Compound, Case, Functional, Remark, Quadrupole coupling C_Q of ¹⁷O [MHz], Field-gradient asymmetry η
low-density amorphous structure of InGaZnO4 at 4.75 grams per cubic centimetre, "O atom (neighbours Ga at 1.84 Å (which has 4 O), Zn at 1.98 Å (4 O), In at 2.11 Å (5 O); 3.14 Å from the defect) at an O vacancy (charge +2; the missing O was bonded to 2 In and 1 Ga; nearest metals In at 2.2 Å, Ga at 2.3 Å, Zn at 2.8 Å and In at 3.3 Å)", LAK on r²SCAN geometries, such values missed their lab check; a learned potential made the glass; includes a lasting rearrangement of the glass, 4.25, 0.09